DFT results

| Crystal | Symmetry | Functional | Result |
|---|---|---|---|
| Sc2MgPt2 | P4/mbm | r2SCAN | average net Bader charge per Sc atom 1.64 e; average net Bader charge per Mg atom 1.35 e; average net Bader charge per Pt atom -2.31 e |
| RbAgSrI4 | P21/m | r2SCAN+rVV10 | average net Bader charge per Rb atom 0.84 e; average net Bader charge per Ag atom 0.26 e; average net Bader charge per Sr atom 1.57 e; average net Bader charge per I atom -0.67 e |
| Ca3Cu4Ge4 | Immm | r2SCAN | average net Bader charge per Ca atom 1.36 e; average net Bader charge per Cu atom -0.20 e; average net Bader charge per Ge atom -0.82 e |
| Cs2HgI2Br2 | P21/m | r2SCAN+rVV10 | average net Bader charge per Cs atom 0.84 e; average net Bader charge per Hg atom 0.50 e; average net Bader charge per I atom -0.47 e; average net Bader charge per Br atom -0.62 e |
| Ba2ScPt4Ga3 | P-4m2 | r2SCAN | average net Bader charge per Ba atom 1.27 e; average net Bader charge per Sc atom 1.56 e; average net Bader charge per Pt atom -1.30 e; average net Bader charge per Ga atom 0.36 e |
| Ba2LaCu2CoO7 | Pmmm | r2SCAN+U | average net Bader charge per Ba atom 1.57 e; average net Bader charge per La atom 2.12 e; average net Bader charge per Cu atom 1.10 e; average net Bader charge per Co atom 1.32 e; average net Bader charge per O atom -1.25 e |
| SrIrAs | I41md | r2SCAN | average net Bader charge per Sr atom 1.42 e; average net Bader charge per Ir atom -0.95 e; average net Bader charge per As atom -0.47 e |
| Na2TlOsBr8 | P2/m | r2SCAN+rVV10 | average net Bader charge per Na atom 0.86 e; average net Bader charge per Tl atom 1.01 e; average net Bader charge per Os atom 1.01 e; average net Bader charge per Br atom -0.47 e |